Calculated properties

Zn₃MgSrO₅ (#8)
functional: r2SCAN
remark: doubtful: the cell and its end members may not have kept one structure
mixing energy relative to SrMg₄O₅ and SrZn₄O₅ in the C2/m structure: -12.11 meV atom⁻¹